Ti5SnS4 [P-6m2] | DFT (PBE) | formation enthalpy: -1.25 eV per atom
YAcS3 [Cmcm] | DFT (r2SCAN) | formation enthalpy: -2.50 eV per atom
NaFeO2 (sodium ferrite) [C2] | r²SCAN+U | formation enthalpy: -1.76 eV per atom; vs measured: NaFeO2 (phase not stated): formation enthalpy = -706.1 kJ/mol, or -1.8296 eV/atom (298.15 K)
Ca2Pd2Al [C2/c] | DFT (r2SCAN) | formation enthalpy: -0.79 eV per atom
Na2AgP [P63/mmc] | hybrid DFT (HSE06) | formation enthalpy: -0.33 eV per atom
Li2LaGa2 [I4/mmm] | DFT (r2SCAN) | formation enthalpy: -0.41 eV per atom
AlPO4 [P3121] | DFT (r2SCAN) | formation enthalpy: -2.85 eV per atom; vs measured: AlPO4 (phase not stated): formation enthalpy = -1733.8 kJ/mol, or -2.9949 eV/atom (single crystal, 298 K)
Mo4CuB3 [I4/mcm], nonmagnetic calculation | DFT (r2SCAN) | formation enthalpy: -0.27 eV per atom
Li2SrPbO4 [I-42m] | DFT (r2SCAN) | formation enthalpy: -1.95 eV per atom
Ti3Pd3Si2P [P-62m] | DFT (r2SCAN) | formation enthalpy: -0.88 eV per atom
Ag3NiF6 [P4/mmm] | r²SCAN+U | formation enthalpy: -1.48 eV per atom
LiTl2CuTe2 [Pmn21] | r²SCAN+rVV10 | formation enthalpy: -0.44 eV per atom